In2Al4P3As3 (space group P3m1) by r²SCAN (remark: without LO-TO splitting) => highest zone-center phonon 459 cm-1
Rh4Bi4Se3S (space group #146) by r²SCAN => volume 20.9 Å³/atom
In3GaS2Se4 (space group P1) by HSE => highest zone-centre vibration of the computed cell 380.5 cm⁻¹, energy of mixing from Ga2SSe2 and In2SSe2 in the Imm2 structure 2.535 meV/atom
MoSi5C6 (space group #156) by GFN1-xTB (tight binding) (remark: without LO-TO splitting) => highest zone-center phonon 787 cm-1
Mg3TiPd4 (space group #123) by GGA-PBEsol => lowest optical phonon at the zone centre (negative if imaginary) 67.23 cm⁻¹
Ba2IrNiO6 (space group #225), +3% biaxial strain in the (001) plane by PET-OMat-S (machine-learned potential) (remark: without LO-TO splitting) => highest zone-center phonon 690 cm-1
HfWTiN3 (space group P-3m1) by GGA-PBEsol => bulk modulus 316 GPa
lanthanum yttrium oxide (space group #187) by HSE => formation energy -3.45 eV/atom
L12 VPd3, +0.75% uniaxial strain along [111] by HISS (remark: not the ground state; doubtful) => magnetic moment 0.79 μB/atom
ScInS3 (space group #11), +0.75% uniaxial strain along [010] by HSE06+D3 => theoretical smallest direct gap 2.921 eV, energy relative to the unstrained cell 0.780 meV/atom, uniaxial stress, positive in tension 0.652 GPa
SrGa2O4 (space group Pnma), on the lattice of SrAl2O4 by HSE => theoretical smallest direct gap 5.596 eV
RbKBaSrCl6 (space group #146) by WC => volume 35.0 Å³/atom
BaScSiF (space group #129), +1.5% biaxial strain in the (100) plane, other dimensions held by MACE-MPA-0 (machine-learned potential) => energy relative to the unstrained cell 3.416 meV/atom, mean in-plane stress, positive in tension 1.382 GPa
ZrScRh10 (space group #12) by MACE-MPA-0 (machine-learned potential) => shear modulus (Hill average) 106.5 GPa, Young's modulus (Hill average) 273.9 GPa, highest zone-centre vibration of the computed cell 224.0 cm⁻¹, energy of mixing from ZrRh5 and ScRh5 in the Cmmm structure 1.801 meV/atom, Poisson's ratio (Hill average) 0.286, longitudinal speed of sound in a polycrystal 5.744 km/s
Cd2HgZn3S6 (space group P3m1), -1% biaxial strain in the (10-10) plane by GGA-PBEsol => energy relative to the unstrained cell 1.451 meV/atom, mean in-plane stress, positive in tension -1.057 GPa
Zn2CdS2Se (space group Cmc21) by r²SCAN => highest zone-centre vibration of the computed cell 322.6 cm⁻¹